Relaxed structures from a DFT study of one Cl2 molecule in organosilicate glass (SiCOH) with one methyl group to each Si (modelled as Si22C22O33H66)

They can include metastable forms, forms that only their symmetry keeps from distorting, and reference structures, such as a clean host or a free molecule. Many lattices were held, and may come from another functional. Learned potentials proposed many of the starting structures, and made any amorphous part.

A cell of the film with one added Cl2 (22 C, 2 Cl, 66 H, 33 O and 22 Si atoms), relaxed in r2SCAN+rVV10:
145
Lattice="11.8319 -0.1017 0.5703 -0.1065 12.2159 -0.0664 0.5727 -0.072 11.2829" pbc="T T T"
H 1.707 7.45 0.075
H 6.21 5.86 0.285
H 2.641 5.956 0.304
O 8.85 7.786 0.42
H 7.079 3.627 0.535
H 3.31 9.433 0.489
Si 1.771 0.949 0.558
H 8.739 3.045 0.672
O 5.248 1.88 0.787
O 11.546 4.918 0.797
C 1.97 6.669 0.792
H 4.905 6.859 0.93
H 8.383 4.741 1.007
O 1.212 11.672 0.95
H 11.496 2.059 1.089
H 4.826 5.096 1.1
C 5.502 5.959 1.113
Si 7.387 11.226 1.183
H 9.842 11.534 1.336
H 9.09 0.873 1.39
Si 0.477 5.824 1.431
C 3.253 9.787 1.522
H 2.522 7.128 1.617
O 7.4 9.657 1.614
H 3.982 10.6 1.629
C 8.949 12.058 1.69
O 0.386 9.347 1.811
O 2.219 1.812 1.861
Si 8.352 8.367 1.852
Si 1.588 10.435 1.949
O 6.114 11.956 1.921
Si 5.72 1.269 2.21
H 3.568 8.982 2.194
O 0.926 4.765 2.585
O 11.264 6.786 2.648
O 7.543 7.217 2.639
Si 6.324 6.138 2.748
O 9.629 8.83 2.743
O 6.93 2.145 2.802
H 9.709 3.592 2.798
H 8.994 12.093 2.784
O 4.448 1.313 3.223
Si 11.122 8.322 3.165
Si 2.96 1.96 3.281
O 6.896 4.751 3.342
O 1.633 10.967 3.484
O 3.037 3.539 3.649
H 5.579 9.943 3.578
Si 7.468 3.308 3.83
C 9.317 3.35 3.791
O 5.254 6.716 3.822
H 11.131 0.425 3.93
Si 1.895 4.695 3.887
H 9.741 2.388 4.098
O 2.673 6.116 4.088
O 2.095 1.219 4.422
H 6.771 8.962 4.437
H 9.69 4.116 4.481
H 0.605 8.266 4.645
C 6.044 9.771 4.552
Si 1.13 12.058 4.577
H 6.583 10.685 4.823
Si 4.018 6.646 4.862
C 11.276 0.092 4.965
C 11.384 8.372 4.987
H 10.54 11.426 5.052
C 0.869 4.272 5.358
O 3.767 8.174 5.366
H 11.136 9.336 5.439
H 5.742 2.694 5.48
C 6.82 2.885 5.515
H 10.772 7.608 5.476
H 10.918 0.883 5.63
H 12.055 3.321 5.681
Si 4.804 9.359 5.836
H 7.298 1.968 5.882
H 4.487 4.488 5.941
O 1.462 11.515 6.063
H 7.006 3.674 6.25
H 1.505 3.99 6.204
H 12.064 5.008 6.233
H 8.442 7.654 6.249
O 3.954 10.677 6.209
C 4.371 5.521 6.282
H 3.52 1.589 6.432
H 7.419 6.226 6.391
H 9.177 6.053 6.458
H 5.288 5.81 6.806
C 8.338 6.691 6.76
H 3.554 5.548 7.01
Si 2.803 11.501 7.018
H 7.017 11.418 7.146
O 5.594 8.829 7.162
C 3.542 1.003 7.356
H 4.576 0.956 7.713
H 9.118 2.947 7.759
H 8.367 10.535 7.874
H 8.453 0.093 7.968
Cl 11.896 1.875 8.017
H 1.467 5.597 7.963
C 7.724 11.416 7.984
H 2.945 1.526 8.109
H 1.993 9.65 8.433
Si 8.315 6.916 8.591
C 2.402 10.651 8.607
Cl 11.191 0.167 8.746
H 7.64 2.636 8.685
C 8.722 2.792 8.767
H 4.607 3.099 8.776
H 1.76 4.046 8.766
Si 5.701 8.63 8.767
C 1.597 5.115 8.937
H 4.455 6.583 9.073
O 9.685 7.657 9.057
O 7.086 7.849 9.072
H 3.334 7.96 9.096
H 9.157 1.872 9.168
H 3.301 10.565 9.226
H 1.666 11.219 9.184
H 2.495 5.533 9.397
O 8.19 5.49 9.364
C 4.322 7.615 9.412
H 11.564 9.869 9.459
O 5.759 10.08 9.518
Si 6.77 11.362 9.557
O 6 0.509 9.761
C 4.894 3.168 9.828
O 10.67 4.614 9.826
H 5.816 3.756 9.895
Si 9.078 4.215 9.888
H 4.114 3.734 10.353
C 11.017 9.728 10.396
H 10.145 10.393 10.393
H 1.254 2.578 10.451
Si 11.933 5.344 10.526
H 4.347 7.602 10.502
Si 10.444 7.987 10.457
Si 5.09 1.524 10.639
O 11.703 6.963 10.582
O 3.655 0.785 10.876
O 7.752 11.246 10.852
H 12.213 0.933 10.954
C 0.928 1.716 11.038
H 11.678 10.005 11.223
C 8.695 3.824 11.643

A cell of the film with one added Cl2 (22 C, 2 Cl, 66 H, 33 O and 22 Si atoms), relaxed in r2SCAN+rVV10:
145
Lattice="11.8319 -0.1017 0.5703 -0.1065 12.2159 -0.0664 0.5727 -0.072 11.2829" pbc="T T T"
H 1.586 7.875 0.4
O 8.769 7.987 0.407
H 2.6 6.423 0.486
Si 1.764 0.87 0.613
H 11.387 1.659 0.666
O 1.079 11.591 0.838
O 5.261 1.974 0.907
H 4.583 5.073 0.881
O 11.684 5.176 0.944
C 5.276 5.921 0.897
H 4.695 6.846 0.888
C 1.924 7.068 1.055
Si 7.262 11.182 1.277
H 9.633 2.879 1.419
H 9.153 0.639 1.459
H 9.714 11.223 1.52
Si 0.514 6.056 1.636
O 7.139 9.618 1.693
Si 8.144 8.36 1.848
H 3.268 9.71 1.763
C 8.88 11.865 1.821
H 2.493 7.496 1.883
O 0.016 9.446 1.879
O 2.055 1.617 2.033
O 6.007 11.953 1.977
Si 1.04 10.67 2.182
Si 5.678 1.275 2.313
O 7.29 4.538 2.283
Si 6.348 5.846 2.38
C 9.618 2.978 2.508
O 7.308 7.147 2.468
C 2.74 10.115 2.632
H 10.255 3.835 2.747
O 1.013 4.894 2.655
O 11.197 6.842 2.947
O 9.328 8.732 2.887
H 8.914 11.959 2.912
O 6.912 2.041 3.001
H 10.079 2.089 2.951
H 3.34 10.953 3.01
Si 7.926 3.322 3.162
O 4.385 1.265 3.287
Si 10.852 8.388 3.324
Si 2.88 1.841 3.405
H 2.733 9.346 3.413
O 0.388 11.547 3.393
O 2.949 3.423 3.717
O 5.506 5.779 3.772
Si 1.956 4.693 3.955
O 2.889 6.016 4.133
H 6.191 10.553 4.184
O 2.118 1.083 4.614
H 7.178 9.161 4.648
Si 4.36 6.323 4.778
H 0.289 8.929 4.8
Si 0.917 0.006 4.875
C 8.072 3.828 4.931
O 4.46 7.94 4.9
H 8.821 4.625 5.001
C 6.499 9.93 5.03
C 11.068 8.662 5.13
H 7.131 4.21 5.338
C 0.897 4.415 5.426
H 10.876 1.498 5.509
H 8.41 2.993 5.549
H 10.515 9.543 5.473
H 0.358 5.332 5.688
H 10.726 7.8 5.707
H 7.046 10.56 5.738
H 11.987 3.537 5.789
Si 5.037 9.151 5.82
O 1.343 11.063 5.804
O 3.847 10.257 6.03
C 11.269 0.715 6.166
H 1.895 7.974 6.158
H 10.472 -0.019 6.323
H 1.479 4.098 6.296
H 4.298 4.413 6.306
H 9.101 6.471 6.336
H 7.346 6.647 6.312
C 4.484 5.487 6.417
H 8.377 8.084 6.358
Cl 5.049 0.376 6.469
Cl 5.909 2.167 6.675
C 8.267 7.061 6.73
Si 2.386 10.31 6.802
H 5.461 5.612 6.893
H 11.496 1.168 7.135
H 3.731 5.893 7.102
C 1.81 8.565 7.078
H 10.223 4.307 7.229
O 5.38 8.505 7.275
H 0.766 8.524 7.408
H 7.956 0.229 7.457
H 9.274 2.84 7.488
H 2.419 8.074 7.845
C 9.957 3.547 7.967
H 1.143 5.642 7.98
H 8.888 11.189 8.093
H 2.583 0.153 8.197
H 10.873 3.004 8.224
C 8.286 12.076 8.324
C 2.549 11.3 8.359
Si 8.277 7.027 8.571
H 9.069 0.629 8.776
H 1.439 4.12 8.844
Si 5.761 8.79 8.829
H 3.514 11.149 8.851
H 4.059 2.85 8.993
C 1.343 5.204 8.962
O 6.151 10.355 8.976
O 8.192 5.497 9.123
O 9.658 7.725 9.083
H 1.764 11.055 9.084
O 7.024 7.844 9.203
H 2.31 5.589 9.306
H 11.464 10.053 9.374
Si 9.22 4.273 9.498
Si 6.983 11.623 9.543
H 5.429 3.729 9.69
H 7.544 2.547 9.815
H 3.478 8.996 9.753
O 6.044 0.623 9.854
H 1.044 1.368 9.893
C 4.58 3.081 9.928
H 4.087 7.332 9.856
C 4.365 8.387 9.946
C 10.961 9.909 10.337
O 10.431 4.876 10.403
H 10.118 10.605 10.376
C 8.304 3.003 10.455
Si 10.392 8.167 10.471
H 3.892 3.652 10.564
Si 11.85 5.566 10.725
O 11.68 7.192 10.697
Si 5.079 1.53 10.787
H 8.975 2.199 10.781
C 1.117 1.756 10.914
H 1.385 2.816 10.877
O 7.697 11.228 10.947
H 4.663 8.562 10.985
O 3.759 0.636 11.125
H 11.668 10.167 11.133
H 7.816 3.419 11.34
H 6.453 5.82 11.266

A cell of the film with one added Cl2 (22 C, 2 Cl, 66 H, 33 O and 22 Si atoms), relaxed in r2SCAN+rVV10:
145
Lattice="11.8319 -0.1017 0.5703 -0.1065 12.2159 -0.0664 0.5727 -0.072 11.2829" pbc="T T T"
O 0.023 5.128 0.07
H 1.866 7.68 0.26
Si 1.585 1.047 0.45
H 5.283 6.217 0.448
O 8.705 7.792 0.444
H 6.472 4.922 0.511
H 2.843 6.218 0.505
O 5.122 1.671 0.646
H 8.656 3.276 0.6
O 1.113 11.725 0.78
C 2.095 6.874 0.964
H 11.251 2.078 1.055
C 5.654 5.392 1.066
H 4.851 4.654 1.181
Si 0.562 5.945 1.371
Si 7.353 11.242 1.411
H 3.266 9.693 1.584
H 9.809 11.435 1.607
O 0.081 9.491 1.686
O 7.261 9.646 1.708
H 9.11 0.797 1.812
O 2.087 1.843 1.777
H 2.547 7.318 1.856
Si 8.182 8.318 1.884
C 8.938 11.955 2.02
Si 5.62 1.297 2.133
Si 1.077 10.718 2.057
O 6.079 11.993 2.119
O 11.2 6.844 2.397
C 2.785 10.159 2.45
O 6.785 2.327 2.552
O 0.826 4.875 2.565
O 7.322 7.161 2.583
H 9.587 3.782 2.662
Si 6.21 5.984 2.715
H 3.401 11.02 2.738
O 9.437 8.705 2.834
O 4.346 1.413 3.137
Si 10.995 8.306 3.071
H 9.009 11.887 3.112
Si 2.841 2.018 3.187
H 2.801 9.449 3.284
O 0.422 11.504 3.336
C 9.261 3.321 3.601
O 2.905 3.588 3.57
O 6.842 4.775 3.595
O 4.972 6.605 3.561
H 9.721 2.329 3.67
Si 7.416 3.26 3.751
Si 1.732 4.689 3.896
H 5.02 10.324 3.973
O 2.009 1.269 4.341
O 2.489 6.079 4.262
H 0.677 7.879 4.323
H 6.431 9.335 4.332
H 9.669 3.938 4.41
Si 1.045 0.023 4.755
Si 3.969 6.48 4.827
C 11.503 8.213 4.836
C 5.681 9.994 4.778
H 6.199 10.874 5.171
H 5.782 2.275 5.291
C 0.653 4.172 5.292
H 11.535 9.183 5.334
C 6.842 2.537 5.356
H 10.827 7.564 5.401
O 3.816 7.95 5.489
Cl 9.014 10.513 5.463
H 7.396 1.62 5.594
H 11.838 3.238 5.575
O 1.829 11.202 5.562
H 4.388 0.659 5.726
H 4.631 4.259 5.665
H 10.726 1.083 5.79
C 4.538 5.262 6.088
Si 4.756 9.129 6.101
H 6.956 3.231 6.192
H 1.236 3.864 6.167
H 11.849 4.911 6.162
H 7.809 7.008 6.314
C 11.502 0.563 6.36
H 5.509 5.558 6.496
H 7.726 5.271 6.641
H 9.294 6.079 6.563
C 3.94 0.691 6.725
H 3.375 1.626 6.802
H 3.829 5.223 6.922
C 8.256 6.195 6.892
O 3.793 10.114 6.944
Si 2.796 11.391 6.882
H 10.918 11.971 6.854
H 11.921 1.273 7.081
H 9.941 3.798 7.141
Cl 9.259 9.42 7.113
O 5.784 8.493 7.197
H 7.601 -0.059 7.488
H 4.75 0.706 7.46
H 8.5 2.845 7.514
H 1.61 5.953 7.819
H 10.096 2.208 7.89
C 9.493 3.119 7.873
C 1.78 11.311 8.412
H 0.96 12.036 8.436
H 8.977 11.959 8.37
C 8.039 0.062 8.484
H 4.62 2.709 8.529
H 1.354 10.306 8.481
H 2.042 4.433 8.626
H 8.026 1.126 8.73
Si 8.193 6.529 8.709
C 1.766 5.481 8.794
Si 5.927 8.506 8.821
H 6.306 2.772 9.052
O 9.386 7.588 9.092
O 6.777 7.166 9.188
H 2.618 5.968 9.278
H 3.608 7.802 9.293
O 6.779 9.81 9.289
H 11.157 9.951 9.341
H 2.4 11.469 9.298
C 5.271 2.712 9.406
Si 9.466 3.903 9.545
O 8.414 5.161 9.559
C 4.325 8.514 9.711
H 3.874 9.51 9.665
Si 6.985 11.358 9.689
O 10.972 4.481 9.786
O 5.526 12.076 9.871
H 5.076 3.629 9.974
C 10.76 9.733 10.334
H 0.935 2.629 10.377
Si 12.085 5.466 10.412
Si 10.237 7.979 10.436
Si 4.997 1.252 10.501
O 11.532 6.996 10.496
H 9.904 10.395 10.495
O 3.409 0.985 10.693
H 9.554 1.81 10.845
H 4.488 8.261 10.763
H 11.978 0.934 10.934
H 7.932 2.519 10.911
C 9.002 2.753 10.912
C 0.678 1.762 10.988
H 11.534 9.97 11.072
O 7.802 11.426 11.093

A cell of the film with one added Cl2 (22 C, 2 Cl, 66 H, 33 O and 22 Si atoms), relaxed in r2SCAN+rVV10:
145
Lattice="11.8319 -0.1017 0.5703 -0.1065 12.2159 -0.0664 0.5727 -0.072 11.2829" pbc="T T T"
O 0.033 5.173 0.291
H 1.946 7.659 0.327
H 2.856 6.136 0.379
H 5.385 7.292 0.563
H 3.304 9.697 0.578
H 5.075 5.545 0.68
O 8.744 7.974 0.679
Si 1.748 1.004 0.922
C 5.806 6.334 0.887
C 2.231 6.819 0.964
O 5.256 2.033 1.07
H 11.543 2.237 1.232
O 1.028 11.748 1.186
H 9.187 1.076 1.423
H 9.125 3.797 1.377
Si 0.758 5.9 1.549
Si 7.497 11.409 1.513
C 3.262 10.018 1.623
H 3.944 10.87 1.73
H 9.945 11.774 1.66
H 2.837 7.194 1.792
O 0.469 9.331 1.942
C 9.146 0.125 1.964
O 7.588 9.9 2.101
Si 1.563 10.517 2.119
Si 8.402 8.507 2.172
H 3.653 9.21 2.25
O 6.21 12.139 2.198
O 2.126 1.725 2.332
Si 5.762 1.428 2.488
C 9.264 3.905 2.453
O 1.219 4.732 2.577
H 9.672 4.908 2.629
Si 6.25 6.377 2.669
H 10.035 3.192 2.771
O 11.497 6.749 2.865
O 7.48 7.418 2.923
H 9.167 0.36 3.033
O 9.758 8.734 3.022
O 6.945 2.322 3.104
O 6.688 4.919 3.208
Si 11.281 8.283 3.36
O 4.501 1.357 3.505
Si 7.74 3.704 3.471
O 4.987 6.864 3.57
Si 2.99 1.902 3.686
O 1.586 10.994 3.677
H 5.813 9.524 3.905
H 11.293 0.925 4.147
O 3.02 3.478 4.056
Si 1.881 4.649 4.057
H 4.642 10.841 4.054
O 2.617 6.056 4.414
C 5.38 10.248 4.6
H 0.889 8.459 4.742
Si 1.081 12.061 4.801
O 2.253 1.088 4.877
Si 4.074 6.613 4.893
H 6.176 10.93 4.915
H 10.496 11.751 4.933
C 11.317 0.361 5.086
C 8.268 3.699 5.245
C 11.638 8.406 5.155
C 0.554 4.271 5.266
H 9.082 4.421 5.376
H 8.656 2.714 5.522
H 11.765 3.347 5.467
H 5.101 4.503 5.596
O 3.814 8.058 5.588
H 11.278 9.338 5.6
H 11.186 7.577 5.706
H 10.972 1.017 5.893
H 7.477 3.977 5.948
H 11.739 5.044 5.974
Si 4.61 9.415 6.03
C 4.835 5.44 6.092
H 0.957 3.98 6.239
H 7.739 6.779 6.16
O 1.084 11.342 6.246
H 9.476 6.586 6.382
H 8.745 8.202 6.42
H 5.733 5.857 6.561
C 8.603 7.157 6.714
Cl 6.056 2.036 6.806
O 3.499 10.362 6.764
H 4.125 5.199 6.894
H 1.676 8.11 6.926
Cl 4.885 0.425 6.974
O 5.751 9.05 7.14
Si 1.969 10.515 7.347
H 10.521 3.767 7.451
H 7.541 11.862 7.498
C 1.217 8.836 7.602
H 9.232 2.584 7.678
H 0.924 5.733 7.866
H 11.973 8.743 7.972
C 10.002 3.163 8.196
H 8.759 10.895 8.346
C 8.074 11.746 8.446
Si 8.366 6.983 8.533
H 3.803 7.309 8.513
H 10.727 2.456 8.62
H 1.357 8.48 8.627
H 2.525 0.339 8.688
H 8.787 0.426 8.678
H 1.375 4.217 8.675
Si 5.781 8.723 8.74
C 1.24 5.295 8.817
O 8.351 5.408 8.946
C 2.104 11.537 8.876
O 6.962 7.644 8.997
H 4.077 2.711 9.093
H 2.215 5.725 9.073
O 9.568 7.746 9.321
C 4.193 7.981 9.285
H 1.161 11.598 9.423
Si 9.25 4.177 9.546
H 3.432 8.737 9.492
O 6.065 10.081 9.585
H 2.857 11.133 9.561
H 5.486 3.601 9.69
H 11.366 10.102 9.689
Si 6.922 11.438 9.85
H 7.482 2.567 9.92
C 4.629 2.996 9.996
O 6.003 0.46 10.15
H 4.346 7.397 10.194
H 0.64 1.34 10.473
O 10.438 4.815 10.466
C 8.191 3.082 10.577
H 3.97 3.63 10.603
C 10.889 9.889 10.647
Si 11.856 5.541 10.728
Si 10.328 8.143 10.702
H 10.04 10.57 10.748
H 1.542 2.822 10.856
O 11.612 7.15 10.869
Si 5.074 1.499 10.976
H 8.795 2.304 11.059
O 7.813 11.243 11.196
C 1.085 1.925 11.283
O 3.707 0.717 11.382
H 7.622 3.599 11.354
H 11.611 10.098 11.444
H 7.265 6.075 11.554

A cell of the film with one added Cl2 (22 C, 2 Cl, 66 H, 33 O and 22 Si atoms), relaxed in r2SCAN+rVV10:
145
Lattice="11.8319 -0.1017 0.5703 -0.1065 12.2159 -0.0664 0.5727 -0.072 11.2829" pbc="T T T"
H 6.087 4.46 0.327
H 4.979 5.835 0.33
H 1.708 7.857 0.308
Si 1.605 0.509 0.534
H 8.702 4.392 0.453
H 2.704 6.394 0.479
H 11.158 1.138 0.744
O 4.944 1.665 0.882
O 0.978 11.256 0.896
C 5.404 5.042 0.952
C 1.94 7.013 0.963
Si 0.476 5.943 1.243
H 4.593 4.38 1.276
Si 7.111 11.106 1.312
H 8.909 0.673 1.478
H 9.578 11.291 1.488
O 7.124 9.516 1.649
Si 8.144 8.249 1.676
C 8.711 11.874 1.812
O 1.995 1.342 1.876
O 7.309 6.902 1.913
H 2.371 7.388 1.891
H 3.223 9.45 1.918
H 9.583 3.289 2.068
O 5.88 11.801 2.137
O 0.903 4.695 2.198
Si 5.474 1.122 2.304
Si 0.951 10.378 2.267
Si 6.252 5.779 2.403
O 11.044 6.576 2.536
O 11.747 9.084 2.49
O 6.703 2.066 2.719
C 2.653 9.866 2.754
O 9.208 8.441 2.893
H 8.754 11.942 2.905
C 9.385 3.074 3.12
H 3.209 10.736 3.126
Si 10.751 8.025 3.218
Si 2.692 1.703 3.281
O 7.036 4.65 3.272
O 4.228 1.165 3.351
H 9.822 2.097 3.35
O 2.731 3.303 3.444
O 5.156 6.505 3.367
O 0.3 11.253 3.48
Si 7.591 3.144 3.575
Si 1.701 4.553 3.607
H 2.639 9.133 3.568
H 9.926 3.829 3.704
O 2.613 5.875 3.88
H 5.728 9.738 4.148
O 1.825 1.069 4.482
Si 4.085 6.151 4.541
H 0.382 8.016 4.581
H 4.686 3.803 4.802
H 6.765 8.471 4.802
Si 0.629 12.129 4.807
C 0.535 4.283 5.003
C 11.127 8.003 5.02
C 6.104 9.296 5.077
H 10.559 1.241 5.335
C 7.393 2.677 5.35
H 11.746 3.296 5.408
C 4.636 4.666 5.471
H 10.666 7.164 5.54
O 3.939 7.451 5.492
H 10.813 8.924 5.522
H 8.049 1.823 5.563
H 6.367 2.388 5.595
H 6.697 10.059 5.595
H 11.705 5.045 5.695
H 4.13 0.701 5.94
H 1.072 4.144 5.949
H 5.631 4.825 5.889
C 10.98 0.517 6.039
H 7.683 3.49 6.016
O 1.288 11.224 5.977
H 8.465 7.922 6.135
Si 4.667 8.771 6.102
O 3.583 9.966 6.09
H 10.144 11.924 6.091
H 3.957 4.418 6.294
H 8.937 6.225 6.318
H 7.247 6.69 6.498
C 8.276 7.008 6.702
Si 2.68 11.09 6.844
C 3.707 0.484 6.925
H 9.772 4.041 6.919
H 11.087 1.007 7.009
H 3.056 1.322 7.199
O 5.064 8.399 7.649
H 4.527 0.44 7.65
H 8.054 0.542 7.67
H 1.883 6.483 7.696
H 8.899 2.757 7.765
C 9.721 3.466 7.848
H 10.655 2.897 7.916
H 8.955 11.496 8.326
Cl 6.33 3.688 8.409
Cl 5.481 5.47 8.542
Si 8.475 7.236 8.52
H 1.83 9.501 8.546
C 2.293 10.494 8.544
C 8.392 0.115 8.62
H 2.447 5.073 8.612
C 2.035 6.082 8.705
O 6.153 10.494 8.783
O 9.819 8.072 8.91
Si 5.848 8.904 8.983
O 7.234 8.081 9.126
H 3.223 10.448 9.117
H 1.634 11.179 9.081
H 8.975 0.876 9.15
H 3.504 2.846 9.248
O 8.561 5.772 9.232
H 2.79 6.709 9.192
Si 9.656 4.559 9.335
H 11.355 10.512 9.345
O 11.148 5.229 9.358
Si 6.86 11.741 9.549
Si 0.455 6.085 9.645
O 5.856 0.719 9.739
H 0.699 0.937 9.898
C 3.926 2.905 10.256
H 4.574 3.776 10.316
Si 10.52 8.455 10.335
C 10.926 10.243 10.314
O 11.852 7.533 10.505
C 4.898 8.608 10.525
H 10.016 10.835 10.452
H 4.577 7.566 10.581
H 4.012 9.239 10.624
Si 4.75 1.339 10.758
C 0.838 1.323 10.914
H 1.011 2.401 10.857
H 8.383 3.066 10.852
C 9.327 3.623 10.892
O 3.557 0.238 10.961
H 3.102 3.082 10.959
O 7.372 11.248 11.011
H 10.138 2.912 11.089
O 0.569 5.295 11.078
H 11.642 10.505 11.098
H 5.552 8.791 11.386
O 9.498 8.085 11.55

A cell of the film (22 C, 66 H, 33 O and 22 Si atoms), relaxed in r2SCAN+rVV10:
143
Lattice="11.8319 -0.1017 0.5703 -0.1065 12.2159 -0.0664 0.5727 -0.072 11.2829" pbc="T T T"
H 6.013 5.277 0.287
H 1.621 7.702 0.251
Si 1.699 0.92 0.395
H 2.59 6.231 0.481
O 5.166 1.819 0.671
H 11.235 1.617 0.793
H 8.302 4.248 0.833
O 11.578 5.072 0.836
H 4.731 6.353 0.846
O 1.214 11.619 0.78
C 1.888 6.918 0.964
C 5.353 5.499 1.132
Si 7.29 11.222 1.162
H 4.698 4.638 1.303
O 7.206 9.617 1.403
H 9.738 11.442 1.358
Si 0.404 5.99 1.521
H 9.019 0.776 1.695
O 2.091 1.801 1.711
Si 8.183 8.35 1.671
H 3.301 9.593 1.684
H 2.403 7.375 1.813
O 0.056 9.471 1.755
C 8.864 11.916 1.817
O 5.995 11.917 1.896
Si 5.602 1.239 2.117
Si 1.116 10.658 2.093
O 7.333 7.147 2.295
C 2.793 10.044 2.543
H 9.76 3.319 2.574
Si 6.312 5.936 2.636
O 6.808 2.123 2.696
O 0.827 4.914 2.664
O 11.109 6.877 2.717
O 9.331 8.806 2.723
H 3.421 10.875 2.89
H 8.934 11.756 2.898
O 4.307 1.31 3.1
Si 2.832 1.995 3.13
O 7.185 4.702 3.206
Si 10.849 8.419 3.16
O 0.467 11.505 3.332
H 2.755 9.309 3.354
O 2.965 3.575 3.466
C 9.39 3.009 3.557
H 5.932 9.783 3.626
H 9.715 1.978 3.73
Si 7.553 3.194 3.689
O 5.328 6.434 3.824
Si 1.87 4.725 3.891
O 2.707 6.103 4.134
O 1.955 1.334 4.309
H 9.883 3.651 4.297
H 6.988 8.64 4.463
C 6.361 9.525 4.598
Si 0.987 0.095 4.744
H 0.301 8.712 4.681
Si 4.102 6.529 4.872
H 7.004 10.356 4.911
C 11.07 8.615 4.978
H 0.244 3.425 5.179
O 3.969 8.087 5.321
H 10.641 9.557 5.333
H 5.832 2.837 5.408
C 6.925 2.882 5.404
C 0.929 4.247 5.401
H 10.702 1.26 5.546
H 10.584 7.797 5.516
O 1.715 11.352 5.683
H 7.293 1.919 5.779
H 0.337 5.095 5.765
Si 5.027 9.234 5.821
H 3.963 1.386 5.985
H 7.238 3.658 6.111
H 4.352 4.384 6.065
O 4.221 10.611 6.055
C 11.313 0.606 6.173
H 1.591 3.921 6.21
H 8.349 7.647 6.238
C 4.38 5.443 6.34
H 9.125 6.058 6.371
H 7.363 6.194 6.391
H 10.583 11.979 6.425
C 8.288 6.67 6.729
Si 2.989 11.447 6.717
H 5.346 5.638 6.816
C 3.669 0.982 6.957
H 11.592 1.168 7.072
H 3.605 5.613 7.095
H 7.262 11.565 7.108
O 5.671 8.726 7.225
H 2.896 1.633 7.382
H 9.588 3.299 7.393
H 4.543 1.009 7.615
H 8.471 10.548 7.913
H 1.617 5.65 8.034
C 7.888 11.473 8.003
H 8.692 0.099 8.083
H 8.23 2.487 8.191
H 2.099 9.679 8.185
C 9.239 2.884 8.345
C 2.487 10.694 8.328
H 9.895 2.045 8.604
Si 8.356 6.855 8.563
H 4.436 3.086 8.692
Si 5.791 8.598 8.836
H 1.699 11.283 8.806
H 1.854 4.118 8.885
C 1.712 5.194 9.025
O 9.74 7.618 8.955
H 3.328 10.655 9.028
O 7.137 7.749 9.144
H 3.403 8.034 9.2
O 8.293 5.4 9.295
H 11.508 9.982 9.258
H 4.485 6.641 9.423
H 2.607 5.601 9.498
O 5.916 10.08 9.501
Si 6.834 11.423 9.51
O 5.954 0.502 9.615
H 5.886 3.618 9.558
C 4.373 7.718 9.589
C 4.902 3.152 9.679
Si 9.264 4.142 9.701
O 10.796 4.689 9.846
H 0.544 1.038 9.94
C 11.011 9.815 10.218
H 4.298 3.826 10.296
Si 10.48 8.062 10.338
H 10.142 10.481 10.264
Si 5.04 1.511 10.5
H 1.055 2.64 10.525
O 11.766 7.08 10.54
Si 12.021 5.465 10.554
O 3.581 0.812 10.709
H 4.373 7.89 10.668
C 0.835 1.612 10.827
O 7.765 11.442 10.845
H 11.709 10.087 11.017
H 7.715 3.083 11.343
C 8.75 3.434 11.32
H 9.395 2.58 11.559
O 9.441 7.802 11.568
